{"formula": "tetragonal ordered Mg0.25Zn0.25Hg0.5S", "sg": "I-42m", "case": "cell parameters taken from MgCdHg2S4", "xc": "HSE", "calculated Eg [eV]": 1.66}